Simulation summary

PBE gives NbTaLi2O6 [C2, No. 5] (under uniaxial strain of +1% in the [001] direction) a hole mass (harmonic mean over directions) of 1.532 m_e.